DFT results

At the RPBE level, the S/Cu(100) adsorption system (θ_S = 1/4 ML) (remark: the added element's arrangement is assumed) shows a work function of 5.06 eV.
According to optB88-vdW//rev-vdW-DF2, orthorhombic Pt1 Si1 (111) (Pnma, No. 62) (outer planes as cut: Si/Pt/Pt/Si at depths of 0.0/0.8/1.1/1.9 Å, axes: 5.7 × 3.6 × 6.0 Å) (remark: not checked against measurements; the surface reconstructs far from this termination) has a work function of 5.05 eV. In experiments on Pt1 Si1 (Pnma), the work function is 5.4 eV (approximate mid-value of reported values).
According to r2SCAN+rVV10//rev-vdW-DF2, cubic Co1 Si2 (311) (Fm-3m, No. 225) (outer planes as cut: Si/Co/Si/Si at depths of 0.0/0.4/0.8/1.6 Å) (remark: not checked against measurements) has a work function of 4.99 eV. Measurements on Co1 Si2 (Fm-3m) find a work function of 4.55 eV (polycrystal).
According to rev-vdW-DF2, tetragonal Pt2 Si1 (100) (I4/mmm, No. 139) (axes: 4.0 × 4.0 × 6.0 Å) (remark: not checked against measurements) has a work function of 5.41 eV. Experiment gives Pt2 Si1 (I4/mmm) a work function of 5.6 eV (approximate mid-value of reported values).
At the optB88-vdW//rev-vdW-DF2 level, orthorhombic Si1 Ti1 (111) (Pnma, No. 62) (outer planes as cut: Ti/Si/Si/Ti at depths of 0.0/0.6/1.0/1.6 Å, axes: 6.5 × 3.6 × 5.0 Å) (remark: not checked against measurements) shows a work function of 3.73 eV.
At the optB88-vdW//rev-vdW-DF2 level, orthorhombic Rh1 Si1 (011) (Pnma, No. 62) (outer planes as cut: Rh2/Si2/Si2/Rh2 at depths of 0.0/0.7/1.8/2.5 Å, axes: 5.6 × 3.1 × 6.4 Å) (remark: not checked against measurements) shows a work function of 4.67 eV.
At the r2SCAN+rVV10 level, Ag-doped Mo(110) with 0.25 ML Ag substituted in the surface layer (remark: the added element's arrangement is assumed) shows a work function of 4.73 eV.
At the LDA on rescaled PBEsol geometries level, cubic Al (112) (Fm-3m, No. 225) (unreconstructed (111) vicinal) (remark: not checked against measurements) shows a work function of 4.32 eV. In the lab, Al (Fm-3m) shows a work function of 4.41 eV.
At the optB88-vdW//rev-vdW-DF2 level, cubic Al1 Mo3 (210) (Pm-3n, No. 223) (outer planes as cut: AlMo4/Mo/Al/Mo at depths of 0.0/0.6/1.1/1.7 Å) (remark: not checked against measurements) shows a work function of 4.69 eV.
According to DFT (r2SCAN), cleavage fracture along a (0001) sheet of H_i defects in hexagonal Ru (P63/mmc, No. 194) (H sheet density 31.58 nm⁻² (2 per primitive in-plane cell), no net charge, cleaved between atomic layers 2.13 Å apart, then relaxed with H on the surface) has a work function (of the face with H) of 5.02 eV.
According to DFT (r2SCAN), cubic Ni1 Si2 (111) (Fm-3m, No. 225) (fluorite structure, 15.5 Å thick slab, relaxed (1×1) surface cell, cleaved between atomic planes 1.55 Å apart, Si-terminated on both sides) has a work function of 4.67 eV. When Ni1 Si2 (Fm-3m) is measured, the work function is 5.03 eV.
At the RPBE//rev-vdW-DF2 level, orthorhombic Rh2 Si1 (102) (Pnma, No. 62) (outer planes as cut: Rh/Rh/Si/Si at depths of 0.0/0.5/0.7/0.9 Å, axes: 5.5 × 3.9 × 7.4 Å) (remark: not checked against measurements) shows a work function of 4.58 eV.